Calculated properties

compound & case & theory & remark & result \\
\hline
amorphous Si2N2O with 1.7 NH2, 3.4 OH and 3.4 NH per nm² & reaction N-H* + MoCl5 → N-MoCl4* + HCl, 1.18 nm² cell & optB88-vdW//r²SCAN+rVV10 & not checked against measurements; its edge-sharing tetrahedra may be unusually reactive; one patch of a glass that a learned potential made; the adsorbed by-product has given its proton to another atom; the slab has a lower form & ΔE, separated reactants → adsorbed products -1.32 eV; ΔE_des (gaseous product) 0.91 eV \\
amorphous Al2O3/amorphous In3GaZn2O8 heterostructure & O atom (bonded to 1 Al at 1.76 Å, 1 Ga at 1.99 Å and 1 In at 2.26 Å; 2.7 Å from the defect's centre; 0.6 Å into the amorphous In3GaZn2O8 from the interface) at an O vacancy (charge 0; 2.8 Å into the amorphous In3GaZn2O8 from the interface) in a stack & HSE06 ΔSCF & atoms' shifts narrowly missed their lab check; one small model of the interface; includes a wider rearrangement of the stack; not converged with the cell's size & O 1s binding energy shift relative to the average inside the defect-free amorphous In3GaZn2O8 0.24 eV \\
m-zirconia & Cu_{Zr}, charge +2, spin 3/2, about C1 symmetry, nucleus: O with 3 Zr at 2.08 to 2.18 Å and 1 O at 2.28 Å, 4.97 Å from the atom with the most spin & DD-PBE0 on HSE06 geometries & a lower, rearranged state exists; the ground state is unsure & ¹⁷O isotropic hyperfine coupling constant -15.3 MHz; axial component of the ¹⁷O hyperfine tensor, (A∥ − A_iso)/2 -14.4 MHz; eQV_zz/h at the ¹⁷O nucleus -3.72 MHz; net spin within the atom's Voronoi cell 0.260 electrons \\
zinc blende Al0.75Sc0.25N doped with 16.7% Gd on the cation sites & stress-free, one quasi-random Al28Sc12Gd8N48 cell & r²SCAN+rVV10 & not checked against measurements & a 4.641 Å \\
pristine Ru(0001) slab & band of the antisymmetric C-H stretch of CH3 bonded to N (2 modes per cell) at the reacting site before the step NMe2* + H* → HNMe2 (earlier: HNMe2 dissociates at a bond to H), 1.0 nm² cell & rev-vdW-DF2 & such values missed their lab check in r2SCAN+rVV10 & intensity-weighted mean harmonic frequency 2952 cm-1 \\
amorphous indium gallium zinc oxide with an atomic ratio of In:Ga:Zn = 1:2:1 & In atom (bonded to 6 O; 3.78 Å from the defect) at an O vacancy holding one H (charge +1; as H on metal; the missing O was bonded to 1 In, 2 Ga and 1 Zn; nearest metals Ga at 1.8 Å, In at 2.0 Å, Ga at 2.5 Å, Zn at 2.6 Å and Ga at 3.7 Å) & r²SCAN & such values missed their lab check, which had only other elements; a learned potential made the glass & ¹¹⁵In nuclear quadrupole coupling constant (C_Q) -411 MHz; ηQ 0.54 \\
fluorinated monoclinic HfO2(-111), with 18.3 F per nm² & ligand transfer F* + AlCl(CH3)2 → Cl* + AlF(CH3)2, which hands Cl to a top Hf atom (originally bonded to 5 F and 3 O; already with 1 Cl in place of as many F), 1.31 nm² cell & RPBE//r²SCAN+rVV10 & r2SCAN+rVV10 missed its lab check on barriers; a lower path may exist; the starting surface has a lower form; the surface is metastable, as it has a lower form & forward activation barrier starting from the adsorbed reactant 1.05 eV; TS energy relative to separated reactants 1.02 eV; transition-state energy relative to the adsorbed products 0.25 eV \\
cleavage of the N,N'-dimethylacetamidinate ligand from adsorbed AlH2(Me-amd) on Al/Ir-terminated IrAl(110) (both fragments remaining adsorbed) & Me-amd: N,N'-dimethylacetamidinate & rev-vdW-DF2 & this method missed its lab check; the barrier may be far too high, as the path may not begin at the reactant's lowest pose; DFT didn't follow the whole path & apparent activation barrier, referenced to the gas-phase reactant -2.14 eV \\